{"formula": "Ni3Si (trinickel silicide)", "sg": "#221", "case": "point defect Mo_{i}", "xc": "optB86b-vdW on r²SCAN geometries", "remark": "not checked against measurements; it pushes an atom of Ni off its site", "dissolution energy of Mo, referenced to bulk Mo [eV]": 4.49}
{"formula": "clean titanium (0001) surface", "case": "reaction AlMe3 → AlMe2* + Me* (dissociative adsorption), 1.19 nm² cell", "xc": "RPBE//r²SCAN+rVV10", "remark": "r2SCAN+rVV10 missed its lab check on barriers; its electronic state is in doubt; other bonds change too; r2SCAN+rVV10's magnetism here may be an artefact", "reverse activation energy [eV]": 1.41}
{"formula": "ordered Hf0.5Zr0.5O2", "sg": "#7", "case": "F_{O}-N_{O} complex, polar orthorhombic phase, Hf and Zr in alternate (001) planes, charge -1, spin 1/2, on the O site with 1 Hf and 2 Zr at a mean 2.11 Å and the O site with 2 Hf and 2 Zr at a mean 2.19 Å, about C1 symmetry, nucleus: O with 2 Zr at 2.01 to 2.20 Å and 1 Hf at 2.08 Å, 2.2 Å from the atom with the most spin", "xc": "DFT-HSE06", "atomic p spin population ρ_p (PAW sphere) [electrons]": 0.012}
{"formula": "gaseous Mn(OH)(hfac)", "case": "name: (hexafluoroacetylacetonato)(hydroxo)manganese", "xc": "ωB97M-V//ωB97X-D3(BJ)", "O 2p contribution to the hole orbital after ionisation without geometry relaxation [%]": 52, "Mn 3d contribution to the hole orbital after ionisation without geometry relaxation [%]": 37, "root-mean-square radius of the orbital emptied on vertical ionisation [Å]": 1.9}
{"formula": "ScAl", "sg": "Pm-3m", "case": "dissolved V, rich limits set by the pure elements or spontaneous vacancies, ignoring other compounds", "xc": "DFT-r2SCAN", "remark": "this method missed its lab check; this route is in doubt", "activation energy for Sc-vacancy-mediated diffusion at equilibrium under Sc-rich conditions, referenced to the most stable site [eV]": 4.48, "equilibrium activation energy for diffusion by the Al vacancy mechanism, relative to its most stable site (Sc-rich limit) [eV]": 3.43, "equilibrium activation energy for diffusion by the Sc vacancy mechanism, relative to its most stable site (Al-rich limit) [eV]": 1.64, "activation energy for Al-vacancy-mediated diffusion at equilibrium under Al-rich conditions, referenced to the most stable site [eV]": 4.54}
{"formula": "Ge (germanium)", "sg": "#227", "case": "C interstitial at the 30° Shockley partial dislocation, Burgers vector 1/6⟨112⟩, line along ⟨110⟩, glide plane (111), core structure: glide set, with its core atoms paired along the line, one defect per 16.1 Å of line", "xc": "DFT-r2SCAN", "remark": "this method missed its lab check in Si", "dislocation binding energy for a Fermi level 0.09 eV above the valence band maximum, positive if attractive [eV]": 1.57, "dislocation binding energy for a Fermi level 0.23 eV above the valence band maximum, positive if attractive [eV]": 1.79}
{"formula": "gas-phase protolysis ScCp3 + HCOOH → Sc(HCOO)Cp2 + CpH", "xc": "ωB97X-D3(BJ)", "ΔS_rxn at 298 K and 1 bar [J/(mol K)]": 19.3}
{"formula": "argutite (germanium(IV) oxide)", "case": "As_{Ge}-Sb_{Ge} complex, in its lowest form at each charge", "xc": "DFT-HSE06", "remark": "not checked against measurements", "relaxation volume of the defect with charge 0 [Å³]": 17.2, "biaxial strain coefficient of the formation energy, (001) plane, tensile strain positive, charge state q = 0 [meV/%]": -278, "formation energy change per unit tensile strain under [100] uniaxial stress, defect charge 0 [meV/%]": -76}